At the G0W0 with the Wannier-Mott model (from r²SCAN) level, LiBC (P63/mmc) (remark: estimated for the indirect exciton, with the direct one at 2.05 eV, and with the binding by the Wannier-Mott model) shows a calculated Eg^opt (G0W0+BSE) of 1.71 eV.